{"compound": "aqueous conversion of [Hf(C3H2O4)(OH)3(H2O)]⁻ (distorted octahedral, singlet, ligand bound by 2 carboxyl O) to [Hf(C3H2O4)(OH)3(H2O)2]⁻ (octahedral, singlet, ligand bound by 1 carboxyl O)", "system": "balanced by liquid water; ligand, in any protonation state: malonate", "method": "LC-ωPBE-D3(BJ)/SMD//B3LYP-D4 with no outer waters", "remark": "not checked against measurements", "standard Gibbs free energy change at 25 °C [kJ/mol]": 22.9}
{"compound": "aqueous conversion of [Ni(C2H3O2)(H2O)5]⁺ (octahedral, triplet, ligand bound by 1 carboxyl O) to [Ni(C2H3O2)(H2O)4]⁺ (octahedral, triplet, ligand bound by 2 carboxyl O)", "system": "balanced by liquid water; ligand, in any protonation state: acetate", "method": "PBE0-D3(BJ)/SMD//B3LYP-D4 with no outer waters", "remark": "not checked against measurements", "standard Gibbs free energy change at 25 °C [kJ/mol]": 5.3}
{"compound": "aqueous conversion of [Cr(HO2)3(H2O)3] (octahedral, quartet, ligand bound by 3 O, protonated at O ×3) to [Cr(HO2)3(H2O)2] (octahedral, quartet, ligand bound by 3 O and 1 OH, protonated at O ×2 and coordinated O)", "system": "balanced by liquid water; ligand, in any protonation state: peroxide", "method": "ωB97M-V/SMD//B3LYP-D4 with no outer waters", "remark": "not checked against measurements", "standard Gibbs free energy change at 25 °C [kJ/mol]": 17.6}
{"compound": "aqueous conversion of [In(C2H3N)(H2O)5]³⁺ (octahedral, singlet, ligand bound by 1 N) to [In(C2H3N)(H2O)6]³⁺ (pentagonal bipyramidal, singlet, ligand bound by 1 N)", "system": "balanced by liquid water; ligand, in any protonation state: acetonitrile", "method": "r2SCAN-D4/SMD//B3LYP-D4 with no outer waters", "remark": "not checked against measurements", "standard Gibbs free energy change at 25 °C [kJ/mol]": 15.9}
{"compound": "aqueous conversion of [Hf(C6H4O2)(OH)2(H2O)2] (distorted octahedral, singlet, ligand bound by 2 phenolic O) to [Hf(C6H5O2)(OH)3(H2O)2] (octahedral, singlet, ligand bound by 1 phenolic O, protonated at phenolic O)", "system": "balanced by liquid water; ligand, in any protonation state: catecholate", "method": "ωB97M-V/SMD//B3LYP-D4 with no outer waters", "remark": "not checked against measurements", "standard Gibbs free energy change at 25 °C [kJ/mol]": 14.9}
{"compound": "the aqueous conversion of [Fe(C2H4NO2)(H2O)4]⁺ (octahedral, quintet, ligand bound by 1 amine N and 1 carboxyl O) to [Fe(C2H4NO2)(H2O)3]⁺ (trigonal bipyramidal, quintet, ligand bound by 1 amine N and 1 carboxyl O)", "system": "balanced by liquid water; ligand, in any protonation state: glycinate", "method": "LC-ωPBE-D3(BJ)/SMD//B3LYP-D4 with no outer waters", "remark": "not checked against measurements", "standard Gibbs free energy change at 25 °C [kJ/mol]": 8.8}
{"compound": "the aqueous conversion of [Ce(H3SiO4)(OH)(H2O)6]⁺ (square antiprismatic, doublet, ligand bound by 1 O, protonated at O ×3) to [Ce(H2SiO4)(H2O)7]⁺ (dodecahedral, doublet, ligand bound by 1 O, protonated at O ×2)", "system": "balanced by liquid water; ligand, in any protonation state: silicate", "method": "LC-ωPBE-D3(BJ)/SMD//B3LYP-D4 with no outer waters", "remark": "not checked against measurements", "standard Gibbs free energy change at 25 °C [kJ/mol]": 19.0}
{"compound": "aqueous conversion of [Bi(C2H8NO)(OH)(H2O)5]³⁺ (distorted pentagonal bipyramidal, singlet, ligand bound by 1 alcohol OH, protonated at amine N and coordinated alcohol O) to [Bi(C2H8NO)(OH)(H2O)4]³⁺ (pentagonal pyramidal, singlet, ligand bound by 1 alcohol OH, protonated at amine N and coordinated alcohol O)", "system": "balanced by liquid water; ligand, in any protonation state: ethanolamine", "method": "ωB97M-V/SMD//B3LYP-D4 with no outer waters", "remark": "not checked against measurements", "standard Gibbs free energy change at 25 °C [kJ/mol]": -6.9}